We ran r2SCAN on defect chalcopyrite MnGa2S4 and found that its heat of formation is -0.92 eV per atom.
When the (001) surface of NdFe2Si2 (I4/mmm) is calculated with r2SCAN, the vacuum work function is 2.17 eV.
We ran r²SCAN+rVV10 on GdBi31O16Se32 (P4mm, no. 99) and found that its bulk elastic modulus is 65 GPa.
When Y3Co8Ge (P6_3/mmc, no. 194) (compare: mixture) is calculated with RPBE against the same mixture relaxed again, the E_RPBE(compound) − E_RPBE(competing-phase mixture) is 46 meV per atom.
When ScTaW2C4 (Pnma) is calculated with r2SCAN, the bulk elastic modulus is 320 GPa.
When AcBiO2Te (I4mm, no. 107) is calculated with HSE06, the theoretical E_g^dir is 1.60 eV.
When γ-Cu3SbS3 (element: Cu, temperature: 600, vacancies: 0) is calculated with PET-MAD corrected by r²SCAN, by classical dynamics, the base-10 logarithm of the tracer self-diffusion coefficient of copper at 600 K with no defects introduced (value or upper bound) is -6.20 log₁₀ of cm²/s and the log₁₀ of the MD-simulated 600 K Cu ionic conductivity σ (defect-free lattice, DFT-corrected machine-learning potential, may be an upper limit) is -0.91 S/cm.
We ran r2SCAN on the (131) facet of Sc2Zr3N6 (C2/m, no. 12) and found that its specific surface energy is 1.24 J/m2.
When Co2SiP (P2_1/c, no. 14) is calculated with r2SCAN, the V/N is 11.3 A^3/atom.
We ran r2SCAN on Pb3Zr6N4 (P-6m2) (no spin) and found that its ρ is 9.01 g/cm3, its cohesive energy per atom is 5.98 eV per atom and its DOS at E_F is 0.562 per eV per atom.
When Ba6Mg19Al4 (F-43m, no. 216) is calculated with BEEF-vdW, the net spin moment is 0.00 μ_B/atom.
We ran HSEsol on Li3CaMgPN4 (P2_1/m, no. 11) and found that its V/N is 9.8 A^3/atom.
We ran r2SCAN on LiFe5As4 (C2/m) and found that its modulus of rigidity (G) is 47 GPa and its Young's modulus E is 121 GPa.
We ran r2SCAN on RbTaMoO6 (Ima2, no. 46) and found that its V/N is 15.9 A^3/atom.
When the (211) facet of LaYSe3 (Pnma, no. 62) is calculated with r²SCAN+rVV10, the specific surface energy is 0.81 J/m2.
We ran r2SCAN on Zr5Pb3O (P6_3/mcm, no. 193) and found that its bulk elastic modulus is 119 GPa.